Relaxed structures from a DFT study of an adlayer of CH3 on Al-terminated Ni2Al3(10-11)

They can include metastable forms and reference structures, such as a clean host or a free molecule. Learned potentials proposed many of the starting structures, and made any amorphous part.

A slab (Al60C7H21Ni30), relaxed in rev-vdW-DF2 with the first 50 atoms held:
118
Lattice="11.7163 0 0 -5.5533 10.3166 0 0 0 25" pbc="T T F"
Al 5.361 1.13 6
Al 1.908 3.193 6
Al -1.546 5.256 6
Al 6.716 7.32 6
Al 3.262 9.383 6
Al 2.685 0.572 6.107
Al 8.154 1.882 6.054
Al -0.769 2.635 6.107
Al 4.7 3.946 6.054
Al 7.493 4.698 6.107
Al 1.246 6.009 6.054
Al 4.039 6.762 6.107
Al -2.208 8.072 6.054
Al 0.585 8.825 6.107
Al 6.055 10.136 6.054
Ni 9.837 0.777 7.418
Ni 6.383 2.841 7.418
Ni 2.929 4.904 7.418
Ni -0.524 6.967 7.418
Ni -3.978 9.031 7.418
Ni 7.162 0.221 7.528
Ni 3.708 2.284 7.528
Ni 0.254 4.348 7.528
Ni -3.2 6.411 7.528
Ni 5.063 8.474 7.528
Al 2.598 0.427 8.839
Al -0.856 2.49 8.839
Al 7.407 4.553 8.839
Al 3.953 6.617 8.839
Al 0.499 8.68 8.839
Al 5.391 1.179 8.892
Al 8.184 1.932 8.946
Al 1.937 3.243 8.892
Al 4.73 3.995 8.946
Al -1.517 5.306 8.892
Al 1.276 6.059 8.946
Al 6.746 7.369 8.892
Al -2.178 8.122 8.946
Al 3.292 9.433 8.892
Al 6.085 10.185 8.946
Ni 7.074 0.074 10.257
Ni 3.62 2.138 10.257
Ni 0.166 4.201 10.257
Ni -3.287 6.264 10.257
Ni 4.975 8.328 10.257
Ni 0.945 1.582 10.366
Ni 9.207 3.645 10.366
Ni 5.753 5.708 10.366
Ni 2.299 7.771 10.366
Ni -1.155 9.835 10.366
Al 4.675 3.881 11.624
Al 1.201 5.955 11.623
Al 6.021 10.079 11.649
Al 5.428 1.268 11.677
Al 8.108 1.797 11.706
Al 1.982 3.318 11.682
Al -1.456 5.38 11.677
Al 6.792 7.463 11.667
Al -2.26 7.992 11.706
Al 3.353 9.518 11.667
Al 2.656 0.507 11.798
Al -0.812 2.579 11.798
Al 7.465 4.638 11.802
Al 4.014 6.72 11.788
Al 0.546 8.772 11.802
Ni 9.884 0.89 13.234
Ni 0.841 1.408 13.205
Ni 6.48 2.915 13.227
Ni 2.99 5.005 13.164
Ni 5.624 5.514 13.192
Ni -0.505 7.088 13.227
Ni 2.19 7.565 13.192
Ni -3.902 9.125 13.234
Ni 9.083 3.44 13.254
Ni -1.276 9.628 13.254
Al 5.455 1.058 14.276
Al 1.914 3.205 14.305
Al -1.654 5.305 14.276
Al 6.724 7.301 14.266
Al 3.241 9.382 14.265
Al 4.537 3.613 14.351
Al 1.031 5.707 14.35
Al 5.889 9.857 14.397
Al 2.646 0.542 14.705
Al -0.776 2.587 14.705
Al 7.391 4.635 14.733
Al 3.985 6.671 14.705
Al 0.579 8.705 14.733
Al 8.083 1.721 14.755
Al -2.316 7.933 14.755
C 2.619 0.747 16.699
C -0.584 2.661 16.699
C 7.235 4.786 16.726
C 3.861 6.465 16.689
C 0.79 8.633 16.725
C 8.008 1.556 16.754
C -2.425 7.792 16.755
H 2.394 1.784 16.992
H 0.437 2.95 16.992
H 4.357 5.538 17.021
H 6.846 5.774 17.017
H 2.808 6.41 17.015
H 1.846 8.749 17.014
H 3.597 0.493 17.138
H 8.533 0.642 17.077
H 6.962 1.463 17.09
H -1.268 3.405 17.137
H 6.549 4.024 17.129
H -2.021 6.823 17.091
H 0.436 7.67 17.128
H -3.477 7.833 17.079
H 1.864 0.097 17.17
H -0.804 1.689 17.171
H 8.206 4.657 17.228
H 4.329 7.301 17.233
H 0.225 9.432 17.231
H 8.454 2.402 17.292
H -1.882 8.581 17.29

A slab (Al60C7H21Ni30), relaxed in rev-vdW-DF2 with the first 50 atoms held:
118
Lattice="11.7163 0 0 -5.5533 10.3166 0 0 0 25" pbc="T T F"
Al 5.361 1.13 6
Al 1.908 3.193 6
Al -1.546 5.256 6
Al 6.716 7.32 6
Al 3.262 9.383 6
Al 2.685 0.572 6.107
Al 8.154 1.882 6.054
Al -0.769 2.635 6.107
Al 4.7 3.946 6.054
Al 7.493 4.698 6.107
Al 1.246 6.009 6.054
Al 4.039 6.762 6.107
Al -2.208 8.072 6.054
Al 0.585 8.825 6.107
Al 6.055 10.136 6.054
Ni 9.837 0.777 7.418
Ni 6.383 2.841 7.418
Ni 2.929 4.904 7.418
Ni -0.524 6.967 7.418
Ni -3.978 9.031 7.418
Ni 7.162 0.221 7.528
Ni 3.708 2.284 7.528
Ni 0.254 4.348 7.528
Ni -3.2 6.411 7.528
Ni 5.063 8.474 7.528
Al 2.598 0.427 8.839
Al -0.856 2.49 8.839
Al 7.407 4.553 8.839
Al 3.953 6.617 8.839
Al 0.499 8.68 8.839
Al 5.391 1.179 8.892
Al 8.184 1.932 8.946
Al 1.937 3.243 8.892
Al 4.73 3.995 8.946
Al -1.517 5.306 8.892
Al 1.276 6.059 8.946
Al 6.746 7.369 8.892
Al -2.178 8.122 8.946
Al 3.292 9.433 8.892
Al 6.085 10.185 8.946
Ni 7.074 0.074 10.257
Ni 3.62 2.138 10.257
Ni 0.166 4.201 10.257
Ni -3.287 6.264 10.257
Ni 4.975 8.328 10.257
Ni 0.945 1.582 10.366
Ni 9.207 3.645 10.366
Ni 5.753 5.708 10.366
Ni 2.299 7.771 10.366
Ni -1.155 9.835 10.366
Al 8.127 1.816 11.617
Al 6.026 10.068 11.617
Al 5.463 1.248 11.682
Al 2.004 3.336 11.653
Al 4.641 3.863 11.721
Al -1.478 5.41 11.667
Al 1.182 5.93 11.742
Al 3.961 6.631 11.697
Al 6.759 7.45 11.711
Al -2.248 7.987 11.725
Al 3.336 9.473 11.729
Al 2.649 0.512 11.801
Al -0.79 2.591 11.79
Al 7.466 4.63 11.784
Al 0.524 8.757 11.79
Ni 9.896 0.862 13.173
Ni 0.815 1.394 13.181
Ni 6.392 2.993 13.239
Ni 9.121 3.43 13.184
Ni 2.981 5.039 13.25
Ni 5.681 5.515 13.21
Ni 2.189 7.635 13.211
Ni -3.876 9.096 13.244
Ni -1.294 9.667 13.249
Ni -0.422 7.077 13.29
Al 1.762 3.293 14.229
Al -1.313 5.136 14.238
Al 5.169 1.272 14.272
Al 7.914 1.584 14.327
Al 6.856 7.237 14.325
Al 5.893 9.79 14.334
Al 4.139 6.89 14.395
Al 3.251 9.417 14.379
Al 2.553 0.544 14.727
Al 7.57 4.589 14.701
Al 0.547 8.886 14.684
Al -0.852 2.468 14.751
Al 4.553 3.914 14.78
Al 1.272 5.968 14.828
Al -2.228 7.885 14.754
C 2.433 0.746 16.716
C -0.989 2.243 16.732
C 7.793 4.54 16.69
C 0.748 9.201 16.663
C 4.513 3.986 16.777
C 1.392 5.933 16.823
C -2.347 7.782 16.754
H 0.314 10.179 16.936
H 2.026 1.734 16.986
H 9.672 2.172 17.044
H 8.828 4.783 16.976
H 1.808 9.229 16.966
H -0.485 1.32 17.064
H 7.573 3.531 17.077
H 3.538 3.629 17.142
H -1.797 6.902 17.123
H -3.393 7.671 17.085
H 3.417 0.653 17.201
H 5.284 3.344 17.228
H 1.658 4.918 17.161
H 4.656 5.005 17.174
H 7.13 5.247 17.21
H 2.151 6.621 17.229
H -3.783 10.3 17.157
H -0.538 3.083 17.284
H 0.429 6.191 17.29
H 0.251 8.431 17.267
H -1.935 8.668 17.255

A slab (Al60C10H30Ni30), relaxed in rev-vdW-DF2 with the first 50 atoms held:
130
Lattice="11.7163 0 0 -5.5533 10.3166 0 0 0 25" pbc="T T F"
Al 5.361 1.13 6
Al 1.908 3.193 6
Al -1.546 5.256 6
Al 6.716 7.32 6
Al 3.262 9.383 6
Al 2.685 0.572 6.107
Al 8.154 1.882 6.054
Al -0.769 2.635 6.107
Al 4.7 3.946 6.054
Al 7.493 4.698 6.107
Al 1.246 6.009 6.054
Al 4.039 6.762 6.107
Al -2.208 8.072 6.054
Al 0.585 8.825 6.107
Al 6.055 10.136 6.054
Ni 9.837 0.777 7.418
Ni 6.383 2.841 7.418
Ni 2.929 4.904 7.418
Ni -0.524 6.967 7.418
Ni -3.978 9.031 7.418
Ni 7.162 0.221 7.528
Ni 3.708 2.284 7.528
Ni 0.254 4.348 7.528
Ni -3.2 6.411 7.528
Ni 5.063 8.474 7.528
Al 2.598 0.427 8.839
Al -0.856 2.49 8.839
Al 7.407 4.553 8.839
Al 3.953 6.617 8.839
Al 0.499 8.68 8.839
Al 5.391 1.179 8.892
Al 8.184 1.932 8.946
Al 1.937 3.243 8.892
Al 4.73 3.995 8.946
Al -1.517 5.306 8.892
Al 1.276 6.059 8.946
Al 6.746 7.369 8.892
Al -2.178 8.122 8.946
Al 3.292 9.433 8.892
Al 6.085 10.185 8.946
Ni 7.074 0.074 10.257
Ni 3.62 2.138 10.257
Ni 0.166 4.201 10.257
Ni -3.287 6.264 10.257
Ni 4.975 8.328 10.257
Ni 0.945 1.582 10.366
Ni 9.207 3.645 10.366
Ni 5.753 5.708 10.366
Ni 2.299 7.771 10.366
Ni -1.155 9.835 10.366
Al 5.452 1.282 11.636
Al 1.999 3.345 11.636
Al -1.455 5.409 11.636
Al 6.807 7.472 11.636
Al 3.353 9.535 11.636
Al 8.108 1.804 11.725
Al 4.654 3.868 11.725
Al 1.2 5.931 11.725
Al -2.254 7.995 11.725
Al 6.009 10.058 11.725
Al 2.648 0.51 11.779
Al -0.806 2.574 11.78
Al 7.457 4.637 11.78
Al 4.003 6.7 11.779
Al 0.549 8.764 11.78
Ni 9.915 0.906 13.245
Ni 0.848 1.418 13.189
Ni 6.46 2.969 13.245
Ni 9.11 3.482 13.189
Ni 3.007 5.032 13.245
Ni 5.656 5.545 13.189
Ni -0.447 7.096 13.245
Ni 2.202 7.608 13.189
Ni -3.901 9.159 13.245
Ni -1.252 9.672 13.189
Al 5.387 1.167 14.207
Al 1.929 3.233 14.207
Al -1.521 5.294 14.207
Al 6.739 7.358 14.207
Al 3.285 9.422 14.207
Al 2.681 0.564 14.661
Al 8.092 1.777 14.73
Al -0.774 2.627 14.662
Al 4.638 3.84 14.729
Al 7.489 4.691 14.661
Al 1.184 5.904 14.73
Al 4.035 6.754 14.661
Al -2.27 7.967 14.73
Al 0.581 8.817 14.661
Al 5.992 10.03 14.73
C 2.849 0.845 16.64
C -0.604 2.91 16.64
C 7.656 4.972 16.64
C 4.205 7.036 16.639
C 0.749 9.1 16.64
C 8.036 1.679 16.73
C 4.58 3.74 16.728
C 1.128 5.807 16.73
C -2.327 7.866 16.729
C 5.936 9.931 16.729
H 3.9 0.883 16.962
H 2.38 1.786 16.963
H 0.448 2.947 16.962
H -1.071 3.852 16.962
H 8.707 5.007 16.963
H 7.19 5.914 16.962
H 5.256 7.073 16.961
H 3.737 7.978 16.962
H 1.8 9.138 16.962
H 0.281 10.042 16.962
H 8.521 0.76 17.093
H 6.998 1.664 17.096
H 5.066 2.822 17.092
H 3.542 3.725 17.095
H 1.613 4.888 17.094
H 0.091 5.794 17.097
H -1.844 6.947 17.092
H -3.365 7.854 17.095
H 6.42 9.012 17.093
H 4.898 9.918 17.096
H 2.363 0.025 17.181
H 0.278 0.462 17.207
H -1.091 2.092 17.184
H 8.54 2.526 17.208
H 7.167 4.154 17.181
H 5.083 4.588 17.207
H 3.717 6.218 17.182
H 1.633 6.654 17.207
H 0.263 8.281 17.183
H -1.821 8.713 17.207

A slab (Al60C11H33Ni30), relaxed in rev-vdW-DF2 with the first 50 atoms held:
134
Lattice="11.7163 0 0 -5.5533 10.3166 0 0 0 25" pbc="T T F"
Al 5.361 1.13 6
Al 1.908 3.193 6
Al -1.546 5.256 6
Al 6.716 7.32 6
Al 3.262 9.383 6
Al 2.685 0.572 6.107
Al 8.154 1.882 6.054
Al -0.769 2.635 6.107
Al 4.7 3.946 6.054
Al 7.493 4.698 6.107
Al 1.246 6.009 6.054
Al 4.039 6.762 6.107
Al -2.208 8.072 6.054
Al 0.585 8.825 6.107
Al 6.055 10.136 6.054
Ni 9.837 0.777 7.418
Ni 6.383 2.841 7.418
Ni 2.929 4.904 7.418
Ni -0.524 6.967 7.418
Ni -3.978 9.031 7.418
Ni 7.162 0.221 7.528
Ni 3.708 2.284 7.528
Ni 0.254 4.348 7.528
Ni -3.2 6.411 7.528
Ni 5.063 8.474 7.528
Al 2.598 0.427 8.839
Al -0.856 2.49 8.839
Al 7.407 4.553 8.839
Al 3.953 6.617 8.839
Al 0.499 8.68 8.839
Al 5.391 1.179 8.892
Al 8.184 1.932 8.946
Al 1.937 3.243 8.892
Al 4.73 3.995 8.946
Al -1.517 5.306 8.892
Al 1.276 6.059 8.946
Al 6.746 7.369 8.892
Al -2.178 8.122 8.946
Al 3.292 9.433 8.892
Al 6.085 10.185 8.946
Ni 7.074 0.074 10.257
Ni 3.62 2.138 10.257
Ni 0.166 4.201 10.257
Ni -3.287 6.264 10.257
Ni 4.975 8.328 10.257
Ni 0.945 1.582 10.366
Ni 9.207 3.645 10.366
Ni 5.753 5.708 10.366
Ni 2.299 7.771 10.366
Ni -1.155 9.835 10.366
Al 1.986 3.351 11.618
Al -1.442 5.393 11.641
Al 6.777 7.481 11.648
Al 8.074 1.808 11.724
Al -0.841 2.532 11.734
Al 4.674 3.826 11.72
Al 1.198 5.921 11.698
Al 4 6.638 11.7
Al 0.515 8.709 11.699
Al 3.321 9.518 11.693
Al 5.982 10.059 11.71
Al 2.635 0.493 11.78
Al 5.433 1.209 11.836
Al 7.444 4.609 11.775
Al -2.263 7.997 11.754
Ni 0.818 1.426 13.141
Ni 9.127 3.525 13.149
Ni 5.684 5.54 13.144
Ni 2.262 7.61 13.075
Ni 2.989 5.032 13.208
Ni -1.234 9.709 13.245
Ni 9.86 0.885 13.262
Ni 6.44 2.932 13.317
Ni -0.423 7.07 13.251
Ni -3.921 9.164 13.271
Al 2.055 3.151 14.172
Al -1.735 5.432 14.197
Al 7.011 7.216 14.189
Al 3.199 9.423 14.318
Al 0.661 8.846 14.41
Al -0.736 2.692 14.525
Al 4.132 6.777 14.5
Al 5.309 1.216 14.608
Al 2.59 0.561 14.702
Al 8.191 1.913 14.737
Al 4.606 3.909 14.72
Al 7.42 4.625 14.726
Al 1.247 5.964 14.688
Al 5.961 10.053 14.688
Al -2.166 8.057 14.819
C 1.94 9.187 16.098
C -0.268 3.274 16.398
C 4.81 7.029 16.385
H 5.72 7.647 16.41
H 2.694 8.432 16.365
C 5.371 0.918 16.607
H 0.814 3.364 16.576
H 1.034 8.799 16.608
H 2.159 10.121 16.615
C 2.275 0.732 16.68
C 8.444 2.076 16.723
C 4.114 3.949 16.676
H -0.713 4.239 16.687
C 7.594 5.05 16.691
H 5.096 6.038 16.743
C 1.287 6.12 16.692
C 5.574 10 16.662
C -2.08 7.869 16.817
H 4.813 0.021 16.9
H 1.352 1.289 16.863
H 9.109 2.92 16.927
H 3.461 3.094 16.898
H 3.521 4.845 16.89
H 7.311 6.086 16.918
H 4.574 9.601 16.88
H 6.368 0.848 17.033
H 8.635 4.931 17.025
H 2.18 6.65 17.05
H 11.145 0.704 17.058
H 4.904 1.776 17.098
H -0.64 2.524 17.109
H 0.408 6.668 17.067
H -1.756 6.85 17.078
H 4.136 7.468 17.136
H 8.918 1.195 17.181
H 3.079 1.252 17.201
H 1.296 5.147 17.195
H 6.294 9.415 17.25
H -3.384 10.066 17.156
H 7.515 2.29 17.262
H 6.974 4.387 17.31
H -3.071 8.008 17.277
H -1.394 8.568 17.319
H 4.951 3.917 17.39

A slab (Al60C11H33Ni30), relaxed in rev-vdW-DF2 with the first 50 atoms held:
134
Lattice="11.7163 0 0 -5.5533 10.3166 0 0 0 25" pbc="T T F"
Al 5.361 1.13 6
Al 1.908 3.193 6
Al -1.546 5.256 6
Al 6.716 7.32 6
Al 3.262 9.383 6
Al 2.685 0.572 6.107
Al 8.154 1.882 6.054
Al -0.769 2.635 6.107
Al 4.7 3.946 6.054
Al 7.493 4.698 6.107
Al 1.246 6.009 6.054
Al 4.039 6.762 6.107
Al -2.208 8.072 6.054
Al 0.585 8.825 6.107
Al 6.055 10.136 6.054
Ni 9.837 0.777 7.418
Ni 6.383 2.841 7.418
Ni 2.929 4.904 7.418
Ni -0.524 6.967 7.418
Ni -3.978 9.031 7.418
Ni 7.162 0.221 7.528
Ni 3.708 2.284 7.528
Ni 0.254 4.348 7.528
Ni -3.2 6.411 7.528
Ni 5.063 8.474 7.528
Al 2.598 0.427 8.839
Al -0.856 2.49 8.839
Al 7.407 4.553 8.839
Al 3.953 6.617 8.839
Al 0.499 8.68 8.839
Al 5.391 1.179 8.892
Al 8.184 1.932 8.946
Al 1.937 3.243 8.892
Al 4.73 3.995 8.946
Al -1.517 5.306 8.892
Al 1.276 6.059 8.946
Al 6.746 7.369 8.892
Al -2.178 8.122 8.946
Al 3.292 9.433 8.892
Al 6.085 10.185 8.946
Ni 7.074 0.074 10.257
Ni 3.62 2.138 10.257
Ni 0.166 4.201 10.257
Ni -3.287 6.264 10.257
Ni 4.975 8.328 10.257
Ni 0.945 1.582 10.366
Ni 9.207 3.645 10.366
Ni 5.753 5.708 10.366
Ni 2.299 7.771 10.366
Ni -1.155 9.835 10.366
Al 1.987 3.351 11.617
Al -1.442 5.394 11.641
Al 6.777 7.481 11.647
Al 8.074 1.808 11.724
Al -0.841 2.532 11.735
Al 4.675 3.826 11.72
Al 1.198 5.921 11.698
Al 4 6.638 11.7
Al 0.515 8.709 11.698
Al 3.321 9.518 11.693
Al 5.982 10.06 11.711
Al 2.635 0.494 11.779
Al 5.433 1.21 11.836
Al 7.444 4.609 11.774
Al -2.263 7.997 11.754
Ni 0.819 1.426 13.142
Ni 9.127 3.525 13.149
Ni 5.684 5.541 13.143
Ni 2.262 7.61 13.075
Ni 2.99 5.033 13.207
Ni -1.234 9.709 13.245
Ni 9.861 0.885 13.262
Ni 6.441 2.933 13.316
Ni -0.423 7.071 13.251
Ni -3.921 9.164 13.27
Al 2.053 3.153 14.172
Al -1.73 5.43 14.198
Al 7.009 7.217 14.189
Al 3.2 9.422 14.318
Al 0.662 8.848 14.408
Al -0.736 2.691 14.527
Al 4.132 6.777 14.501
Al 5.309 1.217 14.607
Al 2.59 0.561 14.702
Al 8.191 1.913 14.736
Al 4.607 3.908 14.719
Al 7.421 4.627 14.724
Al 1.247 5.963 14.688
Al 5.962 10.053 14.689
Al -2.167 8.056 14.817
C 1.941 9.189 16.097
C -0.266 3.272 16.401
C 4.809 7.027 16.386
H 5.721 7.641 16.41
H 2.696 8.436 16.365
C 5.373 0.92 16.606
H 0.816 3.365 16.578
H 1.035 8.797 16.604
H 2.155 10.123 16.616
C 2.275 0.728 16.68
C 8.446 2.078 16.723
C 4.111 3.947 16.674
H -0.714 4.235 16.692
C 7.594 5.051 16.689
H 5.092 6.035 16.745
C 1.287 6.123 16.692
C 5.574 9.998 16.662
C -2.081 7.868 16.815
H 4.821 0.019 16.899
H 1.358 1.295 16.863
H 9.114 2.92 16.924
H 3.459 3.09 16.895
H 3.516 4.842 16.886
H 7.31 6.087 16.916
H 4.572 9.604 16.879
H 6.37 0.858 17.031
H 8.635 4.932 17.024
H 2.18 6.652 17.049
H 11.15 0.701 17.061
H 4.9 1.775 17.097
H -0.634 2.519 17.111
H 0.408 6.672 17.066
H -1.752 6.85 17.077
H 4.136 7.469 17.136
H 3.084 1.238 17.204
H 8.918 1.196 17.181
H 1.294 5.15 17.196
H 6.29 9.408 17.25
H -3.397 10.062 17.152
H 7.518 2.294 17.263
H 6.972 4.388 17.307
H -3.072 8.004 17.275
H -1.397 8.57 17.316
H 4.947 3.917 17.39

A slab (Al60C11H33Ni30), relaxed in rev-vdW-DF2 with the first 50 atoms held:
134
Lattice="11.7163 0 0 -5.5533 10.3166 0 0 0 25" pbc="T T F"
Al 5.361 1.13 6
Al 1.908 3.193 6
Al -1.546 5.256 6
Al 6.716 7.32 6
Al 3.262 9.383 6
Al 2.685 0.572 6.107
Al 8.154 1.882 6.054
Al -0.769 2.635 6.107
Al 4.7 3.946 6.054
Al 7.493 4.698 6.107
Al 1.246 6.009 6.054
Al 4.039 6.762 6.107
Al -2.208 8.072 6.054
Al 0.585 8.825 6.107
Al 6.055 10.136 6.054
Ni 9.837 0.777 7.418
Ni 6.383 2.841 7.418
Ni 2.929 4.904 7.418
Ni -0.524 6.967 7.418
Ni -3.978 9.031 7.418
Ni 7.162 0.221 7.528
Ni 3.708 2.284 7.528
Ni 0.254 4.348 7.528
Ni -3.2 6.411 7.528
Ni 5.063 8.474 7.528
Al 2.598 0.427 8.839
Al -0.856 2.49 8.839
Al 7.407 4.553 8.839
Al 3.953 6.617 8.839
Al 0.499 8.68 8.839
Al 5.391 1.179 8.892
Al 8.184 1.932 8.946
Al 1.937 3.243 8.892
Al 4.73 3.995 8.946
Al -1.517 5.306 8.892
Al 1.276 6.059 8.946
Al 6.746 7.369 8.892
Al -2.178 8.122 8.946
Al 3.292 9.433 8.892
Al 6.085 10.185 8.946
Ni 7.074 0.074 10.257
Ni 3.62 2.138 10.257
Ni 0.166 4.201 10.257
Ni -3.287 6.264 10.257
Ni 4.975 8.328 10.257
Ni 0.945 1.582 10.366
Ni 9.207 3.645 10.366
Ni 5.753 5.708 10.366
Ni 2.299 7.771 10.366
Ni -1.155 9.835 10.366
Al 1.989 3.346 11.619
Al -1.449 5.401 11.633
Al 6.801 7.473 11.638
Al 8.079 1.808 11.726
Al -0.833 2.536 11.744
Al 4.672 3.832 11.719
Al 1.195 5.917 11.695
Al 4.003 6.651 11.719
Al -2.259 8.001 11.748
Al 0.518 8.71 11.694
Al 3.313 9.517 11.703
Al 5.98 10.055 11.715
Al 2.639 0.498 11.777
Al 5.436 1.216 11.828
Al 7.439 4.617 11.775
Ni 9.13 3.533 13.143
Ni 2.248 7.592 13.077
Ni 0.821 1.411 13.152
Ni 2.985 5.028 13.21
Ni 5.665 5.547 13.156
Ni -0.435 7.082 13.238
Ni -1.221 9.709 13.238
Ni 9.861 0.892 13.265
Ni 6.446 2.941 13.31
Ni -3.906 9.166 13.256
Al 2.016 3.17 14.177
Al -1.651 5.386 14.198
Al 6.828 7.327 14.204
Al 3.241 9.395 14.32
Al 0.687 8.846 14.405
Al 5.338 1.201 14.595
Al -0.735 2.662 14.55
Al 4.089 6.751 14.575
Al 2.602 0.558 14.692
Al 8.19 1.935 14.737
Al 4.615 3.891 14.707
Al 7.434 4.689 14.677
Al 1.215 5.95 14.686
Al 5.946 10.03 14.713
Al -2.2 8.031 14.78
C 2.013 9.188 16.092
C -0.298 3.182 16.445
H 2.698 8.383 16.39
C 5.468 0.88 16.587
H 0.768 3.38 16.629
C 7.564 5.163 16.633
C 4.385 6.904 16.562
H 1.057 8.897 16.576
H 2.286 10.11 16.608
C 2.341 0.711 16.677
C 8.427 2.159 16.719
C 4.148 3.835 16.661
C 1.057 6.03 16.689
C 5.651 9.97 16.703
H -0.837 4.079 16.781
H 5.194 6.216 16.839
H 7.288 6.21 16.829
C -2.127 7.9 16.78
H 1.61 1.497 16.899
H 3.542 2.944 16.87
H 9.097 3.003 16.902
H 3.523 4.698 16.903
H 4.686 7.9 16.888
H -0.594 10.27 16.881
H 6.476 0.852 16.985
H 8.587 5.038 17.016
H 0 5.959 16.983
H 4.588 9.834 16.951
H 4.975 1.71 17.097
H -0.598 2.358 17.105
H 3.504 6.613 17.148
H -1.83 6.887 17.087
H 1.432 6.961 17.129
H -3.606 10.089 17.079
H -0.191 0.575 17.197
H 3.25 0.938 17.232
H 8.886 1.294 17.222
H 7.491 2.4 17.235
H 6.906 4.524 17.239
H 1.584 5.209 17.194
H -3.111 8.092 17.236
H 6.209 9.148 17.178
H -1.418 8.598 17.251
H 4.999 3.834 17.359

A slab (Al60C11H33Ni30), relaxed in rev-vdW-DF2 with the first 50 atoms held:
134
Lattice="11.7163 0 0 -5.5533 10.3166 0 0 0 25" pbc="T T F"
Al 5.361 1.13 6
Al 1.908 3.193 6
Al -1.546 5.256 6
Al 6.716 7.32 6
Al 3.262 9.383 6
Al 2.685 0.572 6.107
Al 8.154 1.882 6.054
Al -0.769 2.635 6.107
Al 4.7 3.946 6.054
Al 7.493 4.698 6.107
Al 1.246 6.009 6.054
Al 4.039 6.762 6.107
Al -2.208 8.072 6.054
Al 0.585 8.825 6.107
Al 6.055 10.136 6.054
Ni 9.837 0.777 7.418
Ni 6.383 2.841 7.418
Ni 2.929 4.904 7.418
Ni -0.524 6.967 7.418
Ni -3.978 9.031 7.418
Ni 7.162 0.221 7.528
Ni 3.708 2.284 7.528
Ni 0.254 4.348 7.528
Ni -3.2 6.411 7.528
Ni 5.063 8.474 7.528
Al 2.598 0.427 8.839
Al -0.856 2.49 8.839
Al 7.407 4.553 8.839
Al 3.953 6.617 8.839
Al 0.499 8.68 8.839
Al 5.391 1.179 8.892
Al 8.184 1.932 8.946
Al 1.937 3.243 8.892
Al 4.73 3.995 8.946
Al -1.517 5.306 8.892
Al 1.276 6.059 8.946
Al 6.746 7.369 8.892
Al -2.178 8.122 8.946
Al 3.292 9.433 8.892
Al 6.085 10.185 8.946
Ni 7.074 0.074 10.257
Ni 3.62 2.138 10.257
Ni 0.166 4.201 10.257
Ni -3.287 6.264 10.257
Ni 4.975 8.328 10.257
Ni 0.945 1.582 10.366
Ni 9.207 3.645 10.366
Ni 5.753 5.708 10.366
Ni 2.299 7.771 10.366
Ni -1.155 9.835 10.366
Al 4.671 3.861 11.624
Al -1.463 5.405 11.628
Al 6.805 7.477 11.622
Al 3.361 9.553 11.605
Al 8.074 1.808 11.71
Al 2 3.319 11.687
Al 1.171 5.939 11.664
Al 4.01 6.71 11.74
Al -2.251 8.002 11.725
Al 6.02 10.061 11.714
Al 2.643 0.493 11.793
Al 5.402 1.22 11.828
Al -0.815 2.556 11.766
Al 7.457 4.618 11.795
Al 0.538 8.758 11.772
Ni 2.947 5.062 13.112
Ni 5.644 5.54 13.139
Ni 2.206 7.587 13.133
Ni 9.918 0.892 13.214
Ni 0.87 1.412 13.224
Ni 9.098 3.457 13.192
Ni -0.474 7.079 13.209
Ni -3.924 9.105 13.22
Ni 6.425 2.902 13.281
Ni -1.251 9.682 13.277
Al -1.603 5.293 14.193
Al 6.815 7.269 14.193
Al 3.238 9.416 14.165
Al 1.924 3.262 14.316
Al 4.513 3.79 14.356
Al 5.401 1.131 14.613
Al 1.116 5.9 14.643
Al 4.023 6.71 14.614
Al 0.597 8.748 14.62
Al 2.568 0.413 14.714
Al 8.164 1.776 14.729
Al -0.753 2.618 14.653
Al 7.408 4.613 14.703
Al -2.251 7.919 14.744
Al 5.929 9.966 14.657
C 3.156 3.456 16.07
H 4.169 3.719 16.449
H 2.541 4.297 16.416
C 1.264 8.937 16.512
C 5.298 1.446 16.61
H 2.916 2.558 16.642
C -0.419 2.832 16.626
C 4.299 6.656 16.607
C 5.524 9.616 16.598
C 2.318 0.235 16.694
C 8.433 1.752 16.719
C 7.391 4.873 16.694
C 0.97 5.89 16.655
C -2.232 7.599 16.73
H 1.945 8.107 16.716
H 1.81 9.869 16.698
H 5.808 2.389 16.846
H 4.455 9.413 16.765
H 0.645 2.962 16.865
H -1.913 6.568 16.95
H 0.195 6.612 16.94
H 5.357 6.809 16.851
H -3.872 9.681 16.865
H 9.155 0.969 16.978
H 4.299 1.495 17.029
H -0.957 3.701 17.034
H 0.648 4.921 17.046
H 4.018 5.687 17.038
H 7.125 5.901 16.976
H 6.068 8.738 16.978
H 5.812 0.647 17.149
H 8.845 2.704 17.07
H 8.381 4.677 17.131
H 3.739 7.428 17.149
H 3.25 0.034 17.231
H 11.357 0.146 17.237
H 1.81 1.086 17.172
H -0.766 1.951 17.174
H 6.676 4.199 17.193
H 1.884 6.17 17.192
H -3.231 7.721 17.175
H 0.444 8.882 17.245
H 7.53 1.573 17.304
H -1.554 8.277 17.27
